* MoO(NH₃)Cl₃(ads) on β-Mo₂N(001) (Mo/N-term.): optB88-vdW//rev-vdW-DF2 (remark: the same calculation in rev-vdW-DF2 missed its lab check) ΔE_f (vs. Mo(s), HCl(g), NH₃(g), H₂O(g), H₂(g)) -7.58 eV
* Co(cyclo[CCHCHCHCH])Cp adsorbed on Co/Si-terminated CoSi(100): RPBE//rev-vdW-DF2 (remark: the same calculation in rev-vdW-DF2 missed its lab check) formation energy relative to Co(s), CH₄(g) and H₂(g) 13.34 eV
* single H2O inserted into amorphous In-Ga-Zn oxide (2:3:1 cation ratio) as an intact molecule or an OH pair, mean over sites beside voids, Fermi level at the conduction band minimum, against water vapour: HSE06 (relaxed in HSE06) (remark: a learned potential made the glass; not checked against measurements, and a related check on crystals missed; without dispersion) formation energy (charge 0, as two hydroxyls) -0.79 eV
* BBB adsorbed on RhAl(110) exposing both Al and Rh atoms: rev-vdW-DF2 (remark: this method missed its lab check) formation energy w.r.t. BH₃(g) + H₂(g) -1.68 eV
* CH₂C(ads) on Ru(0001): rev-vdW-DF2 (remark: this method missed its lab check) formation energy w.r.t. CH₄(g) + H₂(g) 1.32 eV
* CHCH(C)O adsorbed on Rh(211): optB88-vdW//rev-vdW-DF2 (remark: the same calculation in rev-vdW-DF2 missed its lab check) formation energy (gas-phase references: CH₄, H₂O, H₂) 3.87 eV
* SiCl2I adsorbed on Si-terminated HfSi(210) (axes b < c < a): RPBE//rev-vdW-DF2 (remark: the same calculation in rev-vdW-DF2 missed its lab check) formation energy w.r.t. HCl(g) + SiH₄(g) + HI(g) + H₂(g) -3.07 eV
* H_i in the interfacial region of Si₄O₅N₂ on Si(001), 1.3 Å into the Si from interface 1, bonded to 1 Si at charge +1, bonded to 1 Si at charge -1, Fermi level at the VBM of Si, against H2 molecules: HISS (remark: one site in one model; includes a wider rearrangement of the stack; not converged with the cell's size; its depth differs with its charge; not checked against measurements) formation energy, charge state -1 1.04 eV